According to r2SCAN, tetragonal MgKP (P4/nmm, No. 129) has a mean phonon frequency ⟨ω⟩ for K atoms of 112 cm^-1, a mean phonon frequency ⟨ω⟩ for Mg atoms of 247 cm^-1 and a mean phonon frequency ⟨ω⟩ for P atoms of 223 cm^-1.
According to r2SCAN+U, cubic FeCaBa2O6 (Fm-3m, No. 225) has a mean phonon frequency ⟨ω⟩ for Ba atoms of 92 cm^-1, a mean phonon frequency ⟨ω⟩ for Ca atoms of 246 cm^-1, a mean phonon frequency ⟨ω⟩ for Fe atoms of 281 cm^-1 and a mean phonon frequency ⟨ω⟩ for O atoms of 351 cm^-1.
According to r2SCAN, orthorhombic dicalcium silicide has a mean phonon frequency ⟨ω⟩ for Ca atoms of 156 cm^-1 and a mean phonon frequency ⟨ω⟩ for Si atoms of 206 cm^-1.
At the r2SCAN+U level, monoclinic NiHo2B4O10 (P2_1/c, No. 14) shows a mean phonon frequency ⟨ω⟩ for Ho atoms of 147 cm^-1, a mean phonon frequency ⟨ω⟩ for Ni atoms of 244 cm^-1, a mean phonon frequency ⟨ω⟩ for B atoms of 824 cm^-1 and a mean phonon frequency ⟨ω⟩ for O atoms of 561 cm^-1.
At the r2SCAN level, monoclinic BaSCNCl (P2_1/m, No. 11) shows a mean phonon frequency ⟨ω⟩ for Ba atoms of 83 cm^-1, a mean phonon frequency ⟨ω⟩ for C atoms of 750 cm^-1, a mean phonon frequency ⟨ω⟩ for N atoms of 538 cm^-1, a mean phonon frequency ⟨ω⟩ for S atoms of 231 cm^-1 and a mean phonon frequency ⟨ω⟩ for Cl atoms of 139 cm^-1.
At the r2SCAN+U level, monoclinic Nb2CoMg2O8 (C2/c, No. 15) shows a mean phonon frequency ⟨ω⟩ for Mg atoms of 333 cm^-1, a mean phonon frequency ⟨ω⟩ for Co atoms of 194 cm^-1, a mean phonon frequency ⟨ω⟩ for Nb atoms of 256 cm^-1 and a mean phonon frequency ⟨ω⟩ for O atoms of 448 cm^-1.
At the r2SCAN level, hexagonal CrPrGe3 (P6_3/mmc, No. 194) shows a phonon band centre of 154 cm^-1, a Debye temperature from the mean phonon frequency of 295 K, a largest phonon DOS gap of 0 cm^-1, an E_ZPE of 28.6 meV atom⁻¹ and a constant-volume specific heat (Cv, 298 K) of 0.288 J/g·K.
At the r2SCAN+U level, Na5MnO4 (Pmn21) shows a mean phonon frequency ⟨ω⟩ for Na atoms of 207 cm^-1, a mean phonon frequency ⟨ω⟩ for Mn atoms of 266 cm^-1 and a mean phonon frequency ⟨ω⟩ for O atoms of 357 cm^-1.